Computed values

| crystal | method | remark | binding energy at the most stable site, relative to the free atom (positive = bound) [eV] | ETS (through-sheet penetration, free atom = 0) [eV] | ΔE_min (ref. adatom on pristine sheet) [eV] | energy difference between the penetration transition state and an adatom on the pristine sheet, positive if the transition state is higher [eV] |
|---|---|---|---|---|---|---|
| Au adatom on a free-standing 1T-HfSe2 monolayer with a nearest-neighbour Se divacancy across the layer, one vacancy in the top and one in the bottom face | RPBE on r2SCAN+rVV10 geometries | the same calculation in r2SCAN+rVV10 missed its lab check; the empty opening is metastable | 3.57 | -2.53 | -2.99 | -1.94 |